{"compound": "HfO2:(Gd,Nb) in the polar Pca2₁ phase, on 3.12% and 3.12% of cation sites respectively", "system": "at zero stress, single quasirandom Hf30GdNbO64 supercell without domain walls, tensor axes: 1 long axis, 3 along P (P = 0 in fluorite)", "method": "r2SCAN+rVV10", "remark": "not checked against measurements", "elastic stiffness C44 [GPa]": 96, "elastic stiffness C55 [GPa]": 96, "elastic stiffness C66 [GPa]": 138}
{"compound": "clean (110) surface of molybdenum", "system": "B atom (in BCl2; bonded to 2 Cl, and to 3 Mo of the surface) of the adsorbed product of the step BCl3 → BCl2* + Cl*, at a coverage of 0.89/nm²", "method": "PBEsol ΔSCF on r2SCAN+rVV10 geometries", "remark": "not checked against measurements; the product may have lower forms", "B 1s binding energy shift relative to B bonded to 3 Cl in gas-phase BCl3, with the work function of the adsorbate-free surface added [eV]": -5.20}
{"compound": "a-SiO2 with an OH site density of 4.1 sites/nm²", "system": "reaction O-H* + Ru(chd)(CO)3 → O-Ru(CO)3(chd·H)* (Ru(chd)(CO)3 = tricarbonyl(1,3-cyclohexadiene)ruthenium) at a full inhibitor layer of (dimethylamino)trimethylsilane (bound by SiMe3(NMe2) + H* → SiC3H9* + C2H7N; 2.8 per nm²), less one molecule per cell,, in-plane cell area 1.45 nm²", "method": "r2SCAN+rVV10", "remark": "one patch of a glass that a learned potential made; the slab has a lower form", "r‡(H–C) for the reacting atoms [Å]": 1.25, "r‡(Ru–O) for the reacting atoms [Å]": 2.81, "r‡(O–H) for the reacting atoms [Å]": 1.45, "r‡(Ru–C) for the reacting atoms [Å]": 2.46}
{"compound": "shorted FeCAP made of (001)-oriented Pca21 HfO2 and Ta(110) electrodes", "system": "8-cation-plane slab, tantalum in the bcc structure strained in plane to fit the ferroelectric, abrupt interfaces, no domain walls, polarization taken relative to the cubic CaF2-type phase", "method": "r2SCAN+rVV10", "remark": "this method missed its lab check; includes any change in the interface's bonding", "electron barrier with polarization pointing away from the electrode minus that with it pointing toward the electrode [eV]": -0.48, "Φn(P away from electrode) − Φn(P toward electrode), scaled to a thick film [eV]": -0.43, "eff. screening length [Å]": -0.035}
{"compound": "amorphous indium gallium zinc oxide with an atomic ratio of In:Ga:Zn = 2:1:1", "system": "In atom (bonded to 5 O; 3.34 Å from the defect) at interstitial H (charge +1; as a hydroxyl; nearest metals Zn at 2.4 Å, Ga at 2.5 Å, In at 2.6 Å, In at 2.7 Å and In at 2.7 Å)", "method": "HSE06 on r2SCAN geometries", "remark": "such values missed their lab check, which had only other elements; a learned potential made the glass", "¹¹⁵In quadrupolar coupling constant C_Q [MHz]": 209}
{"compound": "GaN(10-10) fully covered by NH2 on the top Ga sites and H on the top N sites, one per site", "system": "reaction N-GaMe2* + NH3 → N-GaMe(NH2)* + CH4 (co-reactant's ligand exchange; following N-H* + GaMe3 → N-GaMe2* + CH4; the grafted Ga is bonded to one N and one NH2 of the surface), in-plane supercell area 0.99 nm²", "method": "transition-state theory on HSE06-D3(BJ)//r2SCAN+rVV10", "remark": "r2SCAN+rVV10 missed its lab check on barriers", "log10 of the rate constant in s⁻¹ from the adsorbed state at 300 °C": -4.3, "log10 of the rate constant in s⁻¹ from the adsorbed state at 400 °C": -1.7}
{"compound": "bare copper(111)", "system": "reaction C4H10O3P* → C4H9* + HO3P* at a full inhibitor layer of butylphosphonic acid (bound by BuPO3H2 → PC4H10O3* + ½ H2; 5.4 per nm²), in-plane cell area 1.48 nm²", "method": "transition-state theory on rev-vdW-DF2//r2SCAN+rVV10", "remark": "r2SCAN+rVV10 missed its lab check on layers' densities and losses; a higher saddle may lie on the way; a surface atom is also pulled from its site; faster ways of decomposing weren't searched; other bonds change too; the product can fall back, so it assumes a further step that takes 1 s; the products may lie far above their lowest places; with estimated vibrations", "log10 of the net rate per site in s⁻¹ at 150 °C, for this reaction in the absence of competing ones": -30.2, "log10 of the net rate per site in s⁻¹ at 250 °C, for this reaction in the absence of competing ones": -24.5, "log10 of the net rate per site in s⁻¹ at 350 °C, for this reaction in the absence of competing ones": -20.5, "log10 of the net rate per site in s⁻¹ at 450 °C, for this reaction in the absence of competing ones": -17.7}
{"compound": "a-In-Zn-O (cation ratio In:Zn = 1:3)", "system": "O atom (bonded to 1 In and 3 Zn at 1.98 to 2.14 Å), defect-free, melt-quenched sample 4", "method": "LAK on r2SCAN geometries", "remark": "such values missed their lab check; a learned potential made the glass", "C_Q (e²qQ/h) of ¹⁷O [MHz]": -2.28}
{"compound": "bare (0001) surface of α-Al2O3", "system": "surface O atom (bonded to 2 Al, and to Nb of the adsorbate; 0.3 Å above the adsorbate-free surface's top heavy atom) beside reacted NbCl5 (split into Cl4Nb (on Al and O) and Cl (on Al)), at a coverage of 0.73/nm²", "method": "r2SCAN+rVV10", "remark": "other products may be lower", "shortest O–Al bond [Å]": 1.98, "largest bond length d(O–Al) [Å]": 2.12, "d(O–Nb_ads) [Å]": 1.89}
{"compound": "monoclinic zirconium(IV) oxide", "space_group": "No. 14", "system": "Re_Zr defect, M_tot = 3 μ_B at q = 0, M_tot = 2 μ_B at q = -1", "method": "HSE06", "remark": "such energies were too low in their lab check", "vertical photoionisation energy for electron release from charge state -1 [eV]": 1.46}
{"compound": "Ti substituting for Si at the metastable form of the coincidence interface of C54 TiSi2(001) with N-terminated TiN(111)", "system": "1 antisite/1.38 nm², supercell matching 7:19 surface cells, rotation θ = 4.2°, ε(TiN) = -3.1%, -3.6%, with a < b < c", "method": "r2SCAN", "remark": "this method missed its lab check; an idealized interface, with no sites tried inside the TiN; the clean interface may be only metastable; the fracture surfaces are metastable; the host has moments that may be an artifact; the conductor would break within itself first", "ΔW_sep per antisite (Rice–Wang), antisite on the TiN fracture surface, negative if embrittling [eV]": -1.98, "ΔW_sep, antisite on the TiN fracture surface, per unit area [J/m2]": -0.23}
{"compound": "boron nitride (BN)", "space_group": "No. 216", "system": "C interstitial migration, path: the lowest for long-range travel, charge +2", "method": "PBEsol", "remark": "not checked against measurements", "ΔP_min, lowest principal value of the transition-state elastic dipole tensor less the orientational average of the ground-state one (P > 0 for expansion) [eV]": -11.2, "intermediate principal value of the saddle-point elastic dipole tensor relative to the orientation-averaged ground state (positive = expansive) [eV]": -3.7, "highest principal value of the activation elastic dipole tensor (saddle point minus orientation-averaged ground state, positive for expansion) [eV]": 17.6}
{"compound": "4H-carborundum", "space_group": "No. 186", "system": "Mg_Si-As_Si pair, 4H polytype, charge +1, Cs symmetry, atom: the defect's Mg, with 4 C as neighbours", "method": "r2SCAN", "Einstein wavenumber ν̃_E in the stiffest direction with the remaining atoms held fixed [cm-1]": 375, "second-highest vibrational wavenumber from the single-atom partial Hessian (all other atoms frozen) [cm-1]": 352, "lowest vibrational wavenumber from the single-atom partial Hessian (all other atoms frozen) [cm-1]": 334}
{"compound": "Rh(cod)Cp adsorbed on Rh(111) precovered with 10.2 H per nm²", "system": "1.57 nm² cell, cod: 1,5-cyclooctadiene", "method": "rev-vdW-DF2", "Bader charge on the adsorbate (net) [e]": 0.20, "work function change upon adsorption, ΔΦ [eV]": -1.66, "largest harmonic frequency of the adsorbed species [cm-1]": 3104}
{"compound": "wurtzite AlN with Zn on 8.33% of the cation sites and Hf on 8.33% of the cation sites", "system": "(0001) film at +2% biaxial strain, one quasi-random Al40Zn4Hf4N48 cell", "method": "PBEsol", "remark": "the same calculation in r2SCAN+rVV10 missed its lab check", "high-frequency dielectric constant perpendicular to the c axis": 5.07, "ion-clamped dielectric constant parallel to c": 5.39}
{"compound": "Si(111), with one H on each top Si atom", "system": "recoil ejection of H from the surface, kick along the outward normal to the H atom, which has 1 H-Si bond to the surface and is outermost, 1.15 nm² cell at 0 K, one trajectory after a recoil of 3.642 eV", "method": "r2SCAN molecular dynamics", "pull-back force on H at 2.16 fs [eV/Å]": 2.93, "pull-back force on H at 5.06 fs [eV/Å]": 2.30, "pull-back force on H at 9.53 fs [eV/Å]": 0.73, "pull-back force on H at 14.91 fs [eV/Å]": 0.34}
{"compound": "the reaction SiHBr2* → SiBr2* + H* on Si-terminated NbSi2(10-12)", "method": "optB88-vdW//rev-vdW-DF2", "remark": "not checked against measurements", "reaction energy for separately adsorbed reactants and products [eV]": -0.24}
{"compound": "aqueous cleavage of the Si-O bond of Si(CH3)3-OSi(OH)3 (a cluster model of a silylated oxide or low-k film) by F⁻ with NH4⁺", "system": "associative mechanism, 3 additional explicit waters, preformed etchant complex at 1 mol/L", "method": "ωB97M-V/SMD//B3LYP-D4", "remark": "this method missed its lab check", "electronic energy of the pre-reaction complex with respect to the separated reactants [kJ mol⁻¹]": -57.6, "relative electronic energy of TS1 (Si–F bond forming, separated reactants = 0) [kJ mol⁻¹]": 5.7, "Eel(adduct intermediate) − Eel(separated reactants) [kJ mol⁻¹]": -0.2, "ΔE(TS2, Si–O cleavage) relative to separated reactants [kJ mol⁻¹]": 13.1, "electronic energy of the post-reaction complex with respect to the separated reactants [kJ mol⁻¹]": -20.0}
{"compound": "InGaZnO4 in the amorphous state", "system": "O atom (bonded to 2 Ga and 2 Zn; 2.82 Å from the defect) at interstitial H (charge +1; as a hydroxyl; nearest metals Ga at 2.5 Å, Zn at 2.5 Å, Zn at 2.7 Å, Ga at 2.7 Å and Ga at 2.8 Å)", "method": "LAK on r2SCAN geometries", "remark": "such values missed their lab check; a learned potential made the glass; includes a lasting rearrangement of the glass", "C_Q (e²qQ/h) of ¹⁷O [MHz]": 4.05}
{"compound": "AlN", "space_group": "P63mc", "system": "Te on N's site at the I2 stacking fault on (0001), charge +1", "method": "r2SCAN", "remark": "not checked against measurements", "dopant segregation energy at the site closest to the fault plane, taken from the side of the polar fault with the lower dopant energy, negative values meaning segregation is favored [eV]": -0.156}
{"compound": "the gas-phase dissociative ionization e⁻ + Co(SiH3) → Co⁺ + SiH3 + 2 e⁻", "method": "CCSD(T)//ωB97X-D3(BJ)", "remark": "not checked against measurements", "0 K thermochemical threshold energy [eV]": 9.97}
{"compound": "bare W(110)", "system": "reaction Hf(OtBu)4 → C16H35HfO4* + H* (by C-H scission; Hf(OtBu)4 = tetrakis(tert-butoxo)hafnium) at a full inhibitor layer of 3-hexyne (bound by hexyne → C6H9* + ½ H2; 3.4 per nm²), 1.48 nm² cell", "method": "rev-vdW-DF2//r2SCAN+rVV10", "remark": "not checked against measurements", "ΔETS (vs. separated reactants) [eV]": 2.21, "surface reaction barrier starting from the adsorbed state [eV]": 2.93, "ΔE‡ shift of the TS level by the inhibitor (inhibited − uninhibited, best site on each) [eV]": 4.44, "ΔE_rxn (separated reactants → adsorbed products) [eV]": 1.70}
{"compound": "Ta3Ga2", "space_group": "No. 127", "system": "at the r2SCAN equilibrium geometry", "method": "HSE06", "areal ballistic conductance for transport normal to the (001) plane [×10¹⁵ S/m²]": 0.553, "areal ballistic conductance for transport normal to the (100) plane [×10¹⁵ S/m²]": 0.323, "areal ballistic conductance for transport normal to the (110) plane [×10¹⁵ S/m²]": 0.305, "areal ballistic conductance for transport normal to the (101) plane [×10¹⁵ S/m²]": 0.503, "areal ballistic conductance for transport normal to the (111) plane [×10¹⁵ S/m²]": 0.468}
{"compound": "aqueous [Cu(C6H5N3)(H2O)5]²⁺", "system": "octahedral, doublet, ligand bound by 1 ring N, protonated at ring N; ligand, in any protonation state: benzotriazole", "method": "B3LYP-D4/C-PCM with no outer waters", "remark": "a structure keeps a stray imaginary mode", "harmonic wavenumber of the highest-frequency mode [cm-1]": 3845}